Computed values

We ran PBE0-D3(BJ)/SMD//B3LYP-D4 on the wet-etch step in which H3PO4 in water breaks the W-O bond of the WO3 cluster model WO2(OH)-OWO2OH (etchant at 1 mol/L, no additional explicit waters, path with prior binding of the new group to the metal) (remark: this method missed its lab check; includes the metal's uptake of water; the metal may hold too few waters; forms with a further bridge, which can be much lower, were left out) and found that its relative Gibbs energy of the pre-reactive complex (25 °C, separated reactants as zero) is -17.0 kJ/mol, its ΔG_TS1 relative to the sum of the isolated reactants (W–O bond making, T = 25 °C) is -4.7 kJ/mol, its ΔG of the first intermediate (bond unbroken, new non-aqua ligand on the metal) vs. separated reactants at 25 °C is -21.5 kJ/mol, its Gibbs free energy of TS2 (W–O bond formation) relative to the separated reactants at 25 °C is -2.2 kJ/mol, its free energy of intermediate 2, with the bond unbroken and a new non-aqua ligand on the metal centre, relative to the isolated reactants at 25 °C is -10.5 kJ/mol and its ΔG_PC relative to isolated reactants (T = 25 °C) is 3.0 kJ/mol.